{"compound": "amorphous In-Ga oxide (In:Ga = 1:5)", "system": "Ga atom (bonded to 4 O at 1.80 to 1.86 Å), defect-free, quenched sample 4", "method": "r²SCAN with semicore states", "remark": "such values missed their lab check; a learned potential made the glass", "⁷¹Ga C_Q [MHz]": -22.3}
{"compound": "amorphous Ga-Zn-O with Ga:Zn = 5:1", "system": "Ga atom (bonded to 4 O; 3.59 Å from the defect) at an O vacancy (charge 0; the missing O was bonded to 2 Ga and 1 Zn; nearest metals Ga at 1.4 Å, Ga at 1.6 Å, Zn at 2.3 Å, Ga at 2.8 Å and Ga at 3.2 Å)", "method": "LAK on r²SCAN geometries", "remark": "such values missed their lab check; a learned potential made the glass", "⁷¹Ga C_Q [MHz]": -7.9}